Simulation summary

According to rev-vdW-DF2//r2SCAN+rVV10, a neutral Bi atom on As's site in bare (111)B face of GaAs reconstructed with 2×2 periodicity (1.66 nm² surface cell) (remark: r2SCAN+rVV10 missed its lab check) has a segregation energy from the fifth atomic layer to an adatom's place (negative if favourable) of -1.16 eV, a segregation energy from the fifth atomic layer to the top atomic layer (a site that bears an adatom) (negative if favourable) of -0.26 eV, a segregation energy from the fifth atomic layer to the top atomic layer (a threefold site) (negative if favourable) of -0.61 eV and a segregation energy from the fifth atomic layer to the third atomic layer (negative if favourable) of -0.06 eV.